Relaxed structures from a DFT study of interstitial H near the interface of Al2O3 on Ge(001)

They can include metastable forms and reference structures, such as a clean host or a free molecule. Learned potentials proposed many of the starting structures, and made any amorphous part.

A periodic cell (Al52Ge96H5O90, charge -1), relaxed in r2SCAN:
243
Lattice="11.3521 0 0 0 11.3521 0 0.9681 0.4424 29.8057" pbc="T T T"
O 8.526 8.759 0.075
Ge 5.039 10.577 0.43
Ge 2.075 1.968 0.519
Ge 4.409 4.24 0.469
Ge 7.493 1.431 0.686
Ge 10.612 4.887 0.743
Ge 1.091 6.551 0.809
Ge 7.473 7.453 0.83
Ge 9.887 9.717 0.871
Ge 3.377 0.333 1.892
Ge 5.994 2.95 1.908
Ge 0.323 3.045 1.925
Ge 3.1 5.754 1.948
Ge 5.856 8.811 1.989
Ge 8.868 5.868 2.105
Ge 0.259 8.486 2.067
Ge 8.797 0.079 2.187
Ge 1.78 10.133 3.218
Ge 4.492 7.263 3.337
Ge 10.312 1.563 3.391
Ge 7.362 4.419 3.369
Ge 4.668 1.609 3.499
Ge 1.794 4.318 3.464
Ge 7.368 10.014 3.545
Ge 10.216 7.242 3.625
Ge 0.396 0.146 4.781
Ge 8.832 2.987 4.784
Ge 5.962 5.864 4.785
Ge 3.112 8.698 4.765
Ge 6.021 0.147 4.912
Ge 3.198 2.959 4.907
Ge 0.351 5.759 4.871
Ge 8.805 8.66 4.979
Ge 1.733 7.255 6.243
Ge 4.556 10.068 6.239
Ge 1.775 1.529 6.288
Ge 7.46 1.576 6.284
Ge 4.595 4.437 6.267
Ge 10.257 4.367 6.256
Ge 7.377 7.21 6.307
Ge 10.29 10.117 6.26
Ge 3.192 0.12 7.696
Ge 8.888 0.168 7.706
Ge 0.322 2.956 7.675
Ge 6.02 3.003 7.679
Ge 3.166 5.848 7.674
Ge 8.846 5.79 7.671
Ge 0.316 8.658 7.675
Ge 5.968 8.668 7.679
Ge 4.607 1.561 9.112
Ge 10.3 1.566 9.145
Ge 1.745 4.398 9.089
Ge 7.462 4.384 9.103
Ge 10.242 7.228 9.106
Ge 4.576 7.254 9.102
Ge 1.76 10.06 9.078
Ge 7.413 10.09 9.09
Ge 8.838 2.95 10.543
Ge 3.167 2.979 10.521
Ge 6.027 5.825 10.453
Ge 11.679 5.81 10.529
Ge 3.144 8.653 10.507
Ge 8.817 8.659 10.515
Ge 0.41 11.495 10.51
Ge 6.064 0.188 10.557
Ge 4.707 4.349 11.853
Ge 10.285 4.342 11.947
Ge 7.39 7.214 11.939
Ge 4.554 10.099 11.881
Ge 10.289 10.107 11.854
Ge 1.79 1.533 12.021
Ge 1.739 7.253 11.958
Ge 7.441 1.619 12.059
Ge 3.268 5.777 13.197
Ge 8.823 5.747 13.318
Ge 5.921 8.684 13.293
Ge 11.614 8.706 13.333
Ge 9.03 0.197 13.351
Ge 11.622 2.867 13.438
Ge 3.165 11.382 13.449
Ge 5.746 2.798 13.465
Ge 7.467 10.104 14.536
Ge 1.92 4.293 14.586
Ge 7.335 4.321 14.656
Ge 4.476 7.245 14.734
Ge 10.212 7.234 14.672
Ge 1.563 10.121 14.887
Ge 10.128 1.69 15.115
Ge 4.345 0.807 15.462
Ge 11.814 5.805 15.793
Ge 6.665 0.498 15.993
Ge 6.246 6.07 15.956
Ge 8.592 8.547 16.003
Ge 3.103 2.743 16.143
Ge 2.728 8.344 16.132
Ge 7.901 2.612 16.342
H 3.615 11.24 16.492
Ge 11.867 0.467 16.554
O 7.462 7.239 16.656
O 1.465 7.028 16.813
H 11.091 5.08 16.945
O 1.661 1.985 17.104
O 6.326 3.164 17.371
O 9.095 9.469 17.374
H 6.665 11.341 17.423
O 3.528 8.981 17.512
O 3.54 3.575 17.665
O 5.754 5.859 17.697
O 8.67 2.385 18.036
O 11.671 11.017 18.076
O 6.441 9.14 18.179
Al 5.202 4.246 18.385
Al 6.583 7.338 18.519
Al 1.787 3.176 18.567
Al 0.946 6.764 18.566
Al 4.753 9.145 18.686
O 1.646 5.106 18.819
Al 7.002 2.423 18.949
O 11.364 3.086 19.003
Al 8.31 9.369 18.965
O 5.718 1.304 19.215
O 1.208 8.328 19.184
O 10.707 6.216 19.324
O 8.11 7.577 19.384
Al 11.651 9.791 19.363
Al 9.82 2.247 19.517
O 5.061 7.665 19.592
O 6.578 3.963 19.733
O 4.333 4.796 19.831
O 10.018 9.183 19.84
O 4.418 10.388 19.903
Al 11.151 4.597 20.044
O 7.662 10.66 20.021
O 2.453 3.029 20.223
Al 5.977 11.305 20.187
O 8.068 1.888 20.317
Al 2.671 4.938 20.33
Al 9.749 7.448 20.317
O 10.225 0.713 20.543
O 9.712 3.76 20.685
O 1.323 10.703 20.683
Al 5.585 4.432 21.129
O 2.923 6.586 21.085
Al 3.062 10.478 21.069
Al 8.506 0.318 21.321
O 1.017 4.982 21.292
Al 4.5 7.494 21.266
Al 11.583 0.45 21.634
Al 8.345 3.125 21.58
O 5.614 6.121 21.723
O 11.134 7.398 21.716
O 8.744 6.975 21.812
Al 2.696 2.396 21.859
Al 1.362 6.632 21.92
O 3.417 0.655 22.003
O 3.485 8.999 21.995
O 6.229 11.522 21.97
O 4.539 3.293 22.055
O 6.216 8.511 22.115
O 0.936 1.899 22.315
O 7.22 4.213 22.345
Al 7.042 6.976 22.281
O 8.757 1.678 22.554
O 8.47 10.346 22.661
Al 4.879 0.608 23.044
Al 10.007 7.108 23.047
Al 6.733 9.876 23.097
O 11.238 10.896 23.144
O 2.549 3.255 23.489
O 1.686 6.726 23.584
Al 3.83 9.074 23.748
Al 4.271 3.464 23.803
O 5.087 10.387 23.86
Al 0.87 2.695 24.035
O 7.372 6.441 23.954
Al 9.725 10.255 23.956
Al 7.087 4.585 24.102
O 10.357 5.791 24.226
O 9.971 8.462 24.172
O 4.809 1.833 24.303
Al 8.836 1.837 24.264
O 10.267 2.893 24.418
O 4.415 7.607 24.382
O 5.28 4.774 24.523
Al 1.021 10.915 24.543
O 7.35 2.76 24.585
O 2.563 10.022 24.629
Al 12.106 5.929 24.716
O 7.121 9.128 24.83
O 1.295 1.235 25.041
O 9.004 11.575 24.988
O 0.848 4.242 25.171
Al 9.916 4.401 25.385
Al 4.889 6.349 25.43
Al 7.631 7.477 25.366
O 11.203 10.067 25.578
O 8.138 4.714 25.675
Al 10.704 8.262 25.934
Al 5.158 1.476 26.044
O 12 6.979 26.139
O 6.562 11.737 26.18
Al 7.286 3.245 26.341
Al 6.406 9.979 26.269
O 3.707 0.58 26.443
O 9.031 7.644 26.409
Al 3.226 10.146 26.354
O 6.329 6.891 26.463
O 2.753 3.097 26.639
Al 2.109 1.441 26.74
O 3.76 5.88 26.71
Al 8.379 11.684 26.734
O 5.632 2.987 26.819
O 8.485 2.15 26.943
Al 0.9 3.84 26.949
O 4.862 9.602 26.947
O 10.436 4.052 27.041
O 2.741 8.507 26.954
O 1.684 10.976 27.219
Al 2.133 6.831 27.264
O 7.903 9.965 27.323
Al 11.257 10.573 27.432
O 11.929 2.168 27.481
Al 3.463 4.343 27.599
O 9.976 11.745 27.565
O 10.704 8.908 27.652
Al 10.132 2.276 27.765
O 1.769 5.084 27.855
Al 8.974 8.672 27.947
Al 6.396 6.828 28.271
Al 3.876 8.616 28.42
O 6.251 5.188 28.857
O 8 7.463 28.901
H 5.561 10.523 28.887
O 2.608 1.368 28.99
O 2.55 7.323 28.964
Al 2.132 11.049 28.988
O 5.245 7.793 29.056
H 10.997 5.055 29.177
O 11.767 10.798 29.295
O 9.631 2.598 29.437
O 3.962 3.779 29.351
O 3.293 9.924 29.439
O 7.34 0.747 29.664

A periodic cell (Al52Ge96H5O90, charge -1), relaxed in r2SCAN:
243
Lattice="11.3521 0 0 0 11.3521 0 0.9681 0.4424 29.8057" pbc="T T T"
O 8.519 8.769 0.089
Ge 5.014 10.586 0.414
Ge 2.066 1.974 0.52
Ge 4.401 4.248 0.479
Ge 7.482 1.437 0.684
Ge 10.594 4.894 0.718
Ge 1.077 6.554 0.802
Ge 7.46 7.46 0.824
Ge 9.879 9.723 0.877
Ge 3.354 0.332 1.891
Ge 5.975 2.948 1.913
Ge 0.294 3.049 1.909
Ge 3.074 5.75 1.954
Ge 5.823 8.809 1.968
Ge 8.846 5.866 2.091
Ge 0.238 8.481 2.071
Ge 8.77 0.076 2.19
Ge 1.751 10.134 3.216
Ge 4.462 7.267 3.33
Ge 10.28 1.568 3.383
Ge 7.337 4.423 3.364
Ge 4.635 1.608 3.498
Ge 1.754 4.317 3.462
Ge 7.326 10.011 3.535
Ge 10.184 7.239 3.619
Ge 0.355 0.144 4.773
Ge 8.794 2.986 4.779
Ge 5.927 5.863 4.776
Ge 3.075 8.693 4.76
Ge 5.975 0.139 4.909
Ge 3.154 2.953 4.903
Ge 0.307 5.754 4.871
Ge 8.761 8.654 4.969
Ge 1.689 7.253 6.237
Ge 4.508 10.061 6.242
Ge 10.242 10.114 6.248
Ge 1.725 1.525 6.284
Ge 7.41 1.573 6.272
Ge 4.552 4.436 6.254
Ge 10.207 4.366 6.254
Ge 7.334 7.206 6.302
Ge 8.828 0.161 7.69
Ge 0.269 2.953 7.669
Ge 5.965 2.996 7.669
Ge 3.118 5.839 7.663
Ge 8.791 5.784 7.674
Ge 0.262 8.652 7.668
Ge 5.922 8.657 7.677
Ge 3.126 11.457 7.694
Ge 4.546 1.549 9.094
Ge 10.227 1.564 9.125
Ge 1.691 4.394 9.078
Ge 7.395 4.377 9.102
Ge 4.519 7.246 9.095
Ge 10.193 7.22 9.102
Ge 1.685 10.057 9.086
Ge 7.37 10.075 9.084
Ge 5.984 0.157 10.532
Ge 3.075 2.934 10.503
Ge 8.791 2.959 10.537
Ge 5.967 5.824 10.46
Ge 11.63 5.803 10.525
Ge 3.078 8.64 10.497
Ge 8.764 8.641 10.518
Ge 11.655 11.491 10.505
Ge 4.542 4.389 11.813
Ge 7.328 7.213 11.947
Ge 4.485 10.079 11.873
Ge 10.205 10.1 11.877
Ge 1.67 1.525 12.007
Ge 7.411 1.553 12.002
Ge 10.239 4.343 11.95
Ge 1.677 7.254 11.957
Ge 3.147 5.763 13.25
Ge 5.913 3.031 13.296
Ge 8.8 5.773 13.313
Ge 5.842 8.661 13.3
Ge 11.594 8.735 13.333
Ge 3.122 11.438 13.397
Ge 8.906 11.49 13.398
Ge 11.541 2.868 13.469
Ge 7.311 10.084 14.614
Ge 4.613 1.522 14.731
Ge 1.781 4.329 14.671
Ge 4.45 7.189 14.745
Ge 10.162 7.289 14.681
Ge 7.438 4.304 14.762
Ge 1.616 10.111 14.88
Ge 10.105 1.572 15.109
Ge 11.738 5.889 15.855
Ge 6.417 0.509 15.977
Ge 6.233 6.025 15.98
Ge 8.52 8.557 16.024
Ge 3.046 2.775 16.131
Ge 2.758 8.354 16.139
Ge 7.956 2.452 16.349
Ge 11.864 0.36 16.489
O 7.435 7.211 16.663
O 1.437 7.121 16.8
O 1.715 1.758 16.887
H 11.013 5.189 17.009
O 6.407 3.134 17.36
O 3.603 9.126 17.422
O 9.078 9.465 17.373
H 5.922 11.549 17.38
O 3.56 3.322 17.742
O 5.733 5.811 17.697
O 8.75 2.325 18.019
O 11.55 11.035 18.048
O 6.47 9.142 18.174
Al 5.229 4.162 18.396
Al 6.568 7.328 18.537
Al 0.942 6.879 18.599
Al 4.778 9.186 18.671
Al 2.015 2.362 18.799
O 1.619 5.285 18.867
Al 7.101 2.42 18.965
O 11.581 2.896 18.988
Al 8.316 9.355 18.986
O 1.256 8.456 19.136
H 2.472 0.88 19.183
O 5.817 1.296 19.21
O 10.708 6.256 19.292
O 8.094 7.562 19.401
Al 11.629 9.855 19.394
Al 9.963 2.197 19.49
O 5.039 7.68 19.556
O 6.619 3.947 19.721
O 4.378 4.793 19.807
O 10.015 9.167 19.834
Al 11.366 4.581 19.88
O 4.476 10.398 19.914
O 7.699 10.664 20.038
Al 6.022 11.308 20.213
O 8.164 1.899 20.317
O 2.531 3.118 20.34
Al 2.69 4.955 20.255
Al 9.769 7.429 20.318
O 10.288 0.667 20.548
O 9.854 3.746 20.541
O 1.301 10.656 20.762
Al 3.073 10.525 21.033
Al 5.625 4.438 21.113
O 2.969 6.581 21.103
Al 8.568 0.335 21.32
O 1.035 4.978 21.3
Al 4.517 7.505 21.253
Al 8.503 3.174 21.532
Al 11.621 0.452 21.683
O 5.667 6.133 21.688
O 11.184 7.414 21.708
O 8.788 6.997 21.826
Al 2.742 2.414 21.918
Al 1.397 6.601 21.92
O 3.449 0.67 22.024
O 3.522 9.033 21.977
O 6.263 11.535 21.991
O 4.653 3.292 22.095
O 6.252 8.524 22.109
O 7.371 4.254 22.322
Al 7.084 6.989 22.27
O 0.981 1.902 22.363
O 8.871 1.713 22.537
O 8.499 10.371 22.671
Al 10.067 7.128 23.044
Al 4.908 0.617 23.06
Al 6.759 9.893 23.092
O 11.252 10.918 23.19
O 2.614 3.264 23.535
O 1.711 6.739 23.591
Al 3.849 9.089 23.73
Al 4.342 3.47 23.821
O 5.115 10.394 23.876
O 7.394 6.462 23.953
Al 9.741 10.267 23.97
Al 0.917 2.709 24.063
Al 7.153 4.6 24.074
Al 8.881 1.855 24.248
O 10.39 5.809 24.239
O 10.005 8.475 24.183
O 4.84 1.829 24.332
O 10.309 2.907 24.448
O 4.436 7.627 24.387
O 5.344 4.789 24.527
O 7.388 2.768 24.569
O 2.587 10.031 24.641
Al 1.044 10.926 24.569
Al 12.138 5.941 24.723
O 7.154 9.144 24.834
O 9.024 11.597 24.997
O 1.321 1.245 25.077
O 0.885 4.257 25.194
Al 9.95 4.418 25.397
Al 4.923 6.36 25.418
Al 7.659 7.49 25.362
O 11.227 10.075 25.608
O 8.172 4.723 25.67
Al 10.731 8.27 25.943
Al 5.174 1.482 26.066
O 6.58 0.397 26.199
O 12.03 6.99 26.152
Al 7.307 3.254 26.319
Al 6.427 9.99 26.266
O 9.056 7.651 26.413
Al 3.255 10.15 26.356
O 3.727 0.583 26.476
O 6.354 6.908 26.467
O 2.771 3.096 26.669
O 3.792 5.887 26.706
Al 8.397 11.703 26.736
Al 2.126 1.444 26.77
O 5.653 3.003 26.821
O 8.496 2.169 26.962
Al 0.927 3.849 26.968
O 2.771 8.517 26.969
O 4.89 9.612 26.971
O 10.462 4.069 27.06
O 1.7 10.974 27.241
Al 2.163 6.839 27.264
O 7.922 9.977 27.328
Al 11.268 10.581 27.441
O 11.946 2.181 27.515
Al 3.495 4.352 27.597
O 9.99 11.759 27.582
O 10.718 8.913 27.673
Al 10.144 2.292 27.776
O 1.802 5.096 27.871
Al 8.985 8.678 27.94
Al 6.401 6.838 28.27
Al 3.898 8.629 28.434
O 6.245 5.203 28.875
O 8.009 7.467 28.898
H 5.549 10.552 28.86
O 2.623 1.36 28.999
O 2.564 7.333 28.973
Al 2.142 11.04 29.002
O 5.261 7.801 29.078
H 10.978 5.063 29.151
O 11.775 10.807 29.318
O 3.969 3.777 29.365
O 9.632 2.608 29.455
O 3.305 9.922 29.473
O 7.32 0.759 29.671

A periodic cell (Al52Ge96H5O90, charge -1), relaxed in r2SCAN:
243
Lattice="11.3521 0 0 0 11.3521 0 0.9681 0.4424 29.8057" pbc="T T T"
O 8.512 8.737 0.076
Ge 5.012 10.567 0.417
Ge 2.052 1.949 0.52
Ge 4.39 4.222 0.482
Ge 7.471 1.414 0.685
Ge 10.582 4.87 0.729
Ge 1.066 6.529 0.811
Ge 7.45 7.435 0.832
Ge 9.869 9.697 0.876
Ge 3.345 0.31 1.888
Ge 5.967 2.926 1.913
Ge 0.284 3.024 1.913
Ge 3.067 5.728 1.956
Ge 5.819 8.792 1.973
Ge 8.838 5.845 2.099
Ge 0.229 8.46 2.07
Ge 8.763 0.054 2.187
Ge 1.741 10.112 3.213
Ge 4.454 7.247 3.33
Ge 10.272 1.545 3.385
Ge 7.327 4.402 3.366
Ge 4.625 1.589 3.496
Ge 1.747 4.294 3.462
Ge 7.322 9.993 3.539
Ge 10.177 7.221 3.621
Ge 0.349 0.122 4.772
Ge 8.786 2.966 4.779
Ge 5.921 5.846 4.777
Ge 3.067 8.674 4.758
Ge 5.966 0.122 4.907
Ge 3.149 2.934 4.904
Ge 0.302 5.736 4.869
Ge 8.758 8.638 4.972
Ge 1.681 7.236 6.237
Ge 4.499 10.043 6.237
Ge 1.721 1.501 6.279
Ge 7.401 1.557 6.271
Ge 10.203 4.347 6.251
Ge 4.545 4.42 6.253
Ge 7.329 7.191 6.301
Ge 10.238 10.098 6.253
Ge 8.819 0.148 7.689
Ge 0.268 2.931 7.659
Ge 5.961 2.983 7.668
Ge 3.114 5.824 7.661
Ge 8.792 5.772 7.669
Ge 0.258 8.636 7.671
Ge 5.919 8.649 7.67
Ge 3.119 11.435 7.693
Ge 4.544 1.529 9.089
Ge 10.224 1.55 9.117
Ge 1.686 4.373 9.068
Ge 7.393 4.369 9.096
Ge 4.512 7.244 9.085
Ge 10.186 7.205 9.105
Ge 1.681 10.041 9.09
Ge 7.365 10.061 9.086
Ge 5.966 5.828 10.442
Ge 3.073 2.913 10.492
Ge 8.796 2.954 10.526
Ge 11.643 5.793 10.512
Ge 3.062 8.61 10.503
Ge 8.77 8.643 10.52
Ge 5.985 11.501 10.536
Ge 11.619 11.453 10.5
Ge 4.547 4.383 11.782
Ge 10.234 4.348 11.938
Ge 7.326 7.209 11.939
Ge 10.255 10.019 11.918
Ge 4.478 10.065 11.866
Ge 1.642 1.503 11.975
Ge 7.433 1.548 12.001
Ge 1.619 7.272 11.971
Ge 3.123 5.752 13.183
Ge 5.973 3.093 13.271
Ge 8.829 5.807 13.311
Ge 5.84 8.659 13.302
Ge 11.532 2.853 13.444
Ge 3.154 11.497 13.359
Ge 8.932 11.46 13.382
Ge 0.463 8.909 13.457
Ge 1.767 4.324 14.622
Ge 10.222 7.38 14.574
Ge 7.322 10.087 14.612
Ge 4.673 1.582 14.664
Ge 4.419 7.157 14.7
Ge 7.477 4.345 14.765
Ge 10.117 1.567 15.114
Ge 2.268 10.519 15.435
Ge 11.671 5.875 15.776
Ge 6.427 0.532 15.948
Ge 6.242 6.061 15.969
Ge 8.575 8.565 15.996
Ge 3.111 2.848 16.092
Ge 2.759 8.252 16.196
H 3.482 10.996 16.32
Ge 7.959 2.466 16.359
Ge 0.594 0.509 16.608
O 7.456 7.241 16.651
O 1.403 7.036 16.794
H 10.969 5.166 16.951
O 1.735 2.028 17.102
H 5.888 11.536 17.325
O 6.396 3.142 17.385
O 9.117 9.469 17.37
O 3.606 3.592 17.638
O 3.637 8.601 17.627
O 5.79 5.845 17.714
O 8.719 2.317 18.059
O 11.657 11.094 18.141
O 6.493 9.139 18.203
Al 5.259 4.23 18.393
Al 6.642 7.319 18.528
Al 1.835 3.198 18.569
Al 0.964 6.766 18.565
Al 4.817 9.084 18.74
O 1.7 5.116 18.806
Al 7.053 2.407 18.972
O 11.408 3.082 19.007
Al 8.341 9.363 18.967
O 5.768 1.287 19.239
O 1.206 8.346 19.159
O 10.745 6.202 19.343
O 8.173 7.559 19.373
Al 11.661 9.811 19.376
Al 9.873 2.216 19.535
O 6.623 3.949 19.746
O 5.191 7.64 19.673
O 4.38 4.779 19.839
O 10.04 9.185 19.856
O 4.445 10.366 19.902
O 7.698 10.645 20.041
Al 11.183 4.584 20.059
O 2.495 3.031 20.223
Al 6.013 11.279 20.203
O 8.11 1.872 20.343
Al 2.717 4.948 20.326
Al 9.787 7.445 20.325
O 10.263 0.692 20.57
O 9.761 3.732 20.706
O 1.355 10.688 20.704
Al 5.624 4.41 21.143
O 2.967 6.59 21.093
Al 3.094 10.463 21.08
O 1.065 4.979 21.287
Al 4.559 7.478 21.317
Al 8.545 11.648 21.34
Al 8.394 3.101 21.605
Al 11.621 0.434 21.659
O 11.169 7.389 21.728
O 5.642 6.083 21.777
O 8.775 6.965 21.818
Al 2.731 2.392 21.861
Al 1.402 6.625 21.928
O 3.447 0.644 22.008
O 3.521 8.992 22.015
O 6.248 11.489 21.988
O 4.577 3.268 22.067
O 6.238 8.48 22.153
O 0.971 1.89 22.326
Al 7.078 6.949 22.301
O 7.266 4.192 22.36
O 8.792 1.65 22.579
O 8.495 10.324 22.68
Al 4.901 0.589 23.06
Al 10.036 7.094 23.056
Al 6.756 9.858 23.118
O 11.264 10.884 23.165
O 2.579 3.246 23.497
O 1.717 6.702 23.595
Al 4.301 3.445 23.814
Al 3.852 9.063 23.769
O 5.109 10.372 23.886
Al 0.903 2.68 24.049
O 7.41 6.42 23.97
Al 9.75 10.238 23.976
Al 7.113 4.566 24.114
O 10.38 5.771 24.231
O 9.997 8.443 24.186
O 4.825 1.812 24.32
Al 8.857 1.817 24.288
O 10.288 2.876 24.434
O 4.43 7.588 24.392
O 5.306 4.755 24.537
O 7.367 2.74 24.596
O 2.581 10.006 24.646
Al 1.041 10.902 24.566
Al 12.127 5.91 24.724
O 7.139 9.107 24.848
O 9.02 11.553 25.008
O 1.317 1.223 25.061
O 0.87 4.224 25.183
Al 9.933 4.384 25.395
Al 4.901 6.328 25.439
Al 7.647 7.456 25.383
O 11.214 10.053 25.593
O 8.156 4.693 25.689
Al 10.718 8.242 25.947
Al 5.171 1.455 26.061
O 12.014 6.962 26.146
O 6.574 11.717 26.196
Al 7.299 3.224 26.349
Al 6.418 9.959 26.282
O 9.048 7.622 26.422
Al 3.24 10.129 26.371
O 3.72 0.561 26.465
O 6.339 6.869 26.473
O 2.761 3.079 26.66
O 3.768 5.863 26.718
Al 8.389 11.662 26.75
Al 2.123 1.423 26.772
O 5.647 2.966 26.832
O 8.5 2.13 26.947
Al 0.911 3.821 26.961
O 2.752 8.49 26.966
O 4.874 9.58 26.961
O 10.45 4.037 27.052
O 1.691 10.953 27.233
Al 2.141 6.815 27.272
O 7.913 9.943 27.337
Al 11.263 10.555 27.445
O 11.935 2.15 27.499
Al 3.467 4.33 27.612
O 9.982 11.726 27.588
O 10.715 8.889 27.666
Al 10.138 2.26 27.779
O 1.775 5.07 27.867
Al 8.983 8.649 27.96
Al 6.393 6.806 28.28
Al 3.878 8.594 28.436
O 6.233 5.169 28.87
O 7.998 7.436 28.902
H 5.539 10.527 28.867
O 2.611 1.343 28.984
O 2.547 7.306 28.974
Al 2.132 11.022 29.003
O 5.247 7.773 29.071
H 10.97 5.046 29.16
O 11.767 10.781 29.311
O 9.617 2.586 29.446
O 3.95 3.758 29.362
O 3.296 9.901 29.456
O 7.316 0.737 29.657
